* rhombohedral Ba6Sc2W3O18 in R-3m: hybrid DFT (HSE06) computed bandgap 4.11 eV
* monoclinic TaNb2Te6 in Cm: r2SCAN+rVV10 C46 16.3 GPa
* monoclinic Al(SH)Se in Cm: r2SCAN+rVV10 shifted to the HSE06 gap refractive index n for 589 nm light polarised at 14° to the c axis 2.15, refractive index nb at 589 nm 2.23, refractive index at 589 nm for light polarized at 11° to a 2.25
* tetragonal BaNbRuAs2 in I-4m2: DFT (r2SCAN) average imaginary part of the interband relative permittivity (800–2500 nm) 19
* Ca13Ir2 in P-1: DFT (r2SCAN) N(EF) with SOC 0.77 per eV per atom, binding energy per atom relative to free atoms (SOC included) 2.81 eV atom⁻¹
* Tl2UO2(TeO3)2 in P21/c: r2SCAN+rVV10 shifted to the HSE06 gap long-wavelength limit of the optical refractive index n∞ 2.11, electronic part of the relative permittivity (εel) 4.44, n at 589 nm 2.18, long-wavelength refractive-index anisotropy 0.059, birefringence (λ = 589 nm) 0.068, Abbe number 22
* orthorhombic LaAgOS in Pcca: DFT (r2SCAN) electron effective mass m* 1.80 m0
* BaAgIn4 in Cmcm: DFT (r2SCAN) Ba 5d projected DOS at the Fermi level (states/eV per Ba atom) 0.35, Ag 4d projected DOS at the Fermi level (states/eV per Ag atom) 0.048, In 5s projected DOS at the Fermi level (states/eV per In atom) 0.081, In 5p projected DOS at the Fermi level (states/eV per In atom) 0.27
* ErPd2Si in Pnma: DFT (r2SCAN) ε2 at 3 eV excluding the intraband (Drude) term 11, ε2 at 5 eV excluding the intraband (Drude) term 7.0
* chalcopyrite InGaSb2: r2SCAN+rVV10 bulk modulus B0 50 GPa
* tetragonal Fe2RhIr in P4/mmm: DFT (r2SCAN) EFG tensor eigenvalue Vzz for Fe 1.64 ×10²¹ V/m², electric field gradient asymmetry η at the iron nucleus 0.82, EFG tensor eigenvalue Vzz for Rh -0.55 ×10²¹ V/m², electric field gradient asymmetry η at the rhodium nucleus 0.00
* Fe2NiAl in Immm: DFT (r2SCAN) ε2 at 0.5 eV excluding the intraband (Drude) term 42, ε2 at 0.75 eV excluding the intraband (Drude) term 34, ε2 at 1 eV excluding the intraband (Drude) term 32, ε2 at 1.25 eV excluding the intraband (Drude) term 22, ε2 at 1.5 eV excluding the intraband (Drude) term 18, ε2 at 2 eV excluding the intraband (Drude) term 13